Calculated properties

According to LDA, wurtzite AlN with Sc on 8.33% of the cation sites ((0001) film at -1% biaxial strain, one quasi-random Al44Sc4N48 cell, uniform polarization reversal through the layered hexagonal structure) has a spontaneous polarisation along c, taken as half the switched charge of 135.6 μC/cm2.
At the optB88-vdW//rev-vdW-DF2 level, CH3N(C)CH2* dissociation into CH3NC* and CH2* on Mo(110) (remark: the same calculation in rev-vdW-DF2 missed its lab check) shows an activation energy from the adsorbed reactant of 0.59 eV.